Computed values

Within r²SCAN, the Fe-Co-Ir compound Fe₃Co₂Ir₃ (No. 47) is found to have a states at the Fermi level per eV per atom of its element (Fe 3d) of 0.45, a states at the Fermi level per eV per atom of its element (Co 3d) of 0.42 and a states at the Fermi level per eV per atom of its element (Ir 5d) of 0.63.
the zinc protactinium plutonium oxide Zn₂PaPuO₈ (No. 65) was studied in r²SCAN, where its electron effective mass equals 5.70 m_e.
Within r²SCAN+rVV10 shifted to the HSE06 gap, K3Bi3SnS8 (R-3m) is found to have a refractive index at long wavelengths of 2.60, an electronic permittivity of 6.74, a refractive index at 589 nm of 2.83, a birefringence at long wavelengths of 0.269, a birefringence at 589 nm of 0.380 and an onset of direct absorption at 1 per μm of 2.57 eV.
the barium zinc aluminum germanide Ba₂ZnAl₄Ge₃ (No. 115) was studied in r²SCAN, where its wavelength (dip in reflectance) equals 450 nm and its reflectance (dip in reflectance) equals 54 %.
the Hf-Al-Sn compound Hf₂AlSn (No. 11) was studied in r²SCAN, where its elastic constant (C11) equals 202 GPa, its elastic constant (C12) equals 70.5 GPa, its elastic constant (C13) equals 98.2 GPa, its elastic constant (C22) equals 195 GPa, its elastic constant (C23) equals 88.1 GPa and its elastic constant (C33) equals 143 GPa.
Na₆OBr₄ (No. 167) was studied in r²SCAN, where its mean Bader charge (Na) equals 0.86 e, its mean Bader charge (O) equals -1.62 e and its mean Bader charge (Br) equals -0.89 e.
the potassium manganese vanadium oxide K₂MnV₂O₇ (No. 113) was studied in r²SCAN+U, where its shear modulus equals 16.6 GPa, its Young's modulus equals 43.7 GPa, its Poisson ratio equals 0.31, its density equals 2.81 g/cm³, its hydrostatic bulk modulus equals 36.8 GPa and its universal anisotropy index equals 0.37.
Within r²SCAN, the lanthanum platinum germanide La₂Pt₃Ge (No. 25) is found to have a width of hyperbolic range of 0.00 eV and a mean interband ε2 from 800 to 2500 nm of 39.
Within r²SCAN, Cs2PtC2 (P-3m1) is found to have a gap slope with pressure of 4.3 meV/GPa, a calculated gap slope with log volume of -0.12 eV, a calculated least direct gap slope with log volume of -0.50 eV and a hydrostatic bulk modulus of 26.9 GPa.
Within r²SCAN, SrBaSi₄O₄N₄ (No. 1) is found to have an energy above hull of 2 meV/atom, a cohesive energy of 6.08 eV/atom and a density of 4.05 g/cm³.
Within r²SCAN, the vanadium beryllium hydride VBeH (No. 63) is found to have an absorption of a small sphere in water (400 to 700 nm) of 15 μm²/μm³ and an absorption of a small sphere in water (700 to 1350 nm) of 4.3 μm²/μm³.
Within r²SCAN, MgAgAs-type SnAuSc is found to have an electron effective mass of 0.54 m_e.